- a-(HfO$_{2}$)$_{0.87}$(ZrO$_{2}$)$_{0.13}$: r2SCAN with HSE06's shift (remark: a learned potential made the glass) theoretical Tauc gap 5.29 eV, refractive index at 633 nm 2.108
- amorphous Ge34As19Ga7S40: r2SCAN+D3 (remark: a learned potential made the glass) formation energy -0.178 eV/atom
- amorphous Si50B25P25 oxide: r2SCAN+rVV10 (remark: a learned potential made the glass) density 2.214 g/cm³, Young's modulus 51.7 GPa, mean coordination of the cations 3.83, mean bond length 1.548 Å, formation energy -2.66 eV/atom
- amorphous Ag24S76: r2SCAN+rVV10 (remark: a learned potential made the glass) density 3.773 g/cm³, Young's modulus 26.1 GPa, mean coordination 3.24, mean bond length 2.404 Å, formation energy 0.0669 eV/atom
- a-(SiO$_{2}$)$_{0.788}$(La$_{2}$O$_{3}$)$_{0.212}$: r2SCAN+rVV10 (remark: a learned potential made the glass) density 3.983 g/cm³, Young's modulus 73.7 GPa, mean coordination of the cations 5.07, mean bond length 2.056 Å, formation energy -3.28 eV/atom
- amorphous As43Se57: r2SCAN+rVV10 (remark: a learned potential made the glass) density 4.436 g/cm³, Young's modulus 15.4 GPa, mean coordination 2.43, mean bond length 2.430 Å, formation energy -0.0301 eV/atom
- amorphous Fe$_{70}$Co$_{15}$Si$_{5}$B$_{10}$ alloy: r2SCAN (remark: a learned potential made the glass) density 7.487 g/cm³, mean coordination 12.3, mean bond length 2.517 Å, formation energy 0.0269 eV/atom
- a-Ag$_{5}$Ge$_{17}$Se$_{50}$S$_{28}$: r2SCAN (remark: a learned potential made the glass) static dielectric constant 10.0